First-principles data

## P2 Se6 Tb1 Tl1 [P21]
r²SCAN+rVV10 results
main component V_zz of the EFG tensor at Tl: 4.89 ×10²¹ V/m²
EFG asymmetry parameter η at the Tl site: 0.20

## As1 S4 Sc4 [I4/m]
r2SCAN meta-GGA results
ε_1 at 633 nm: 6.6
Im(ε) at 633 nm: 5.2

## Ca2GaAlO5 (calcium gallium aluminum oxide) [Ima2]
r2SCAN meta-GGA results
atomic volume: 11.5 Å^3/atom

## Mg2Rh4Pt2B (magnesium rhodium platinum boride) [I4/mmm]
r2SCAN meta-GGA results
elastic constant C11: 323 GPa
elastic constant C12: 124 GPa
elastic constant C13: 158 GPa
elastic constant C33: 303 GPa
elastic constant C44: 91.5 GPa
elastic constant C66: 76.9 GPa